Simulation summary

Compound; Case; Method; Remark; Result
gaseous (tert-butyl)tris(dimethylamido)tin (Sn(tBu)(NMe2)3); Sn atom (bonded to 3 N and C), gas phase, single molecule; PBEsol ΔSCF on r²SCAN+rVV10 geometries; its calibration, in a metal, may not carry over; Sn 3d5/2 core-electron binding energy (CEBE) relative to vacuum after calibration to a single measured line 491.09 eV
hydroxylated m-HfO2(-111) with terminal and bridging OH coverages of 2.3 and 2.3 nm⁻²; "Sn atom (in C8H25N4Sn; bonded to 4 N, and to 2 O of the surface) of reacted Sn(NMe2)4 (turned into C8H25N4Sn (with H from the slab, on Hf and O)), adsorbed at an areal density of 0.76/nm²"; r²SCAN ΔSCF on r²SCAN+rVV10 geometries; "its lab check passed, but had no case like this; its calibration, in a metal, may not carry over; other products may be lower"; Sn 3d5/2 BE (vs. E_vac of the adsorbate-free surface, one-point calibration to experiment) 491.95 eV
clean Cu(111) surface; "Sn atom (in ClSn; bonded to Cl, and to 3 Cu of the surface) of reacted SnCl4 (split into Cl2Sn (on Cu) and 2 × Cl (on Cu)), adsorbed at an areal density of 1.14/nm²"; RPBE ΔSCF on r²SCAN+rVV10 geometries; "its lab check passed, but had no case like this; its calibration, in a metal, may not carry over; other products may be lower"; Sn 3d5/2 core-level binding energy relative to EF (calibrated against one experimental peak) 485.61 eV
Si(100)-(2×1) with two H atoms per dimer, one at each end; "Sn atom (in C6H18N3Sn; bonded to 3 N, and to Si of the surface) of reacted Sn(NMe2)4 (split into C6H18N3Sn (on Si) and C2H6N (on Si)), adsorbed at an areal density of 0.85/nm²"; HSE06 ΔSCF on r²SCAN+rVV10 geometries; "its lab check passed, but had no case like this; its calibration, in a metal, may not carry over; other products may be lower"; Sn 3d5/2 BE (vs. E_vac of the adsorbate-free surface, one-point calibration to experiment) 490.45 eV
bare Ir(111); "Sn atom (in Cl3Sn; bonded to 3 Cl, and to Ir of the surface) of reacted SnCl4 (split into Cl3Sn (on Ir) and Cl (on Ir)), coverage 0.98 per nm²"; RPBE ΔSCF on r²SCAN+rVV10 geometries; "its lab check passed, but had no case like this; its calibration, in a metal, may not carry over; other products may be lower"; Sn 3d5/2 core-level binding energy relative to EF (calibrated against one experimental peak) 485.37 eV